First-principles data

Mo₃Re₂V₂ (C2/m, No. 12)
functional: r²SCAN
Re-site bond length averaged over the 8 nearest neighbours: 2.676 Å

MoRePAs₃ (Cm, No. 8)
functional: r²SCAN
Re-site bond length averaged over the 8 nearest neighbours: 2.611 Å